Computed values

Crystal	Symmetry	System	Functional	Remark	Result	experimental value
IrCuAl₂	P4/mmm, No. 123	-	LDA (VWN)	-	density of states within about 0.2 eV of the Fermi level 0.266 states/eV per atom; mean Fermi velocity 7.264 10⁵ m/s	-
Sb₂SSeTe	R3m, No. 160	nanosheet, 1L	r²SCAN+rVV10	-	theoretical smallest direct gap 1.247 eV	-
beta-Si3N4	P63/m	(0001) surface, 7.3 Å film	RPBE	doubtful: it includes the strain energy of another functional's geometry	surface energy 2.64 J/m²	Si3N4 (phase not stated): mean surface energy 1.8 J/m² (powder, clean, not oxidised)
4H-Cu(0001) slab	P6₃/mmc, No. 194	10.5 Å thick film	PBE+D4	-	density of states within about 0.2 eV of the Fermi level 0.336 states/eV per atom	-
Suzuki-type Li6MgCl8	Fm-3m	neutral Cl vacancy (5-fold site), 30-atom cell	DFT (PBE)	-	net spin moment of the cell 1 μB; largest spin moment on one atom 0.057 μB	-
Mg2SSe	R3m	neutral Mg vacancy (next to 1 S and 3 Se), 32-atom cell	r2SCAN meta-GGA	-	net spin moment of the cell 2 μB; largest spin moment on one atom 0.384 μB	-
Ge2Si5	Cm	neutral Si vacancy (site 3 of 10), 42-atom cell	DFT (PBEsol)	-	theoretical gap between filled and empty levels 0.000 eV	-
Al₅AsSb₄(112̄0) slab	R3m, No. 160	8.6 Å thick film	PBE+D3(BJ)	-	ionization energy 4.77 eV	-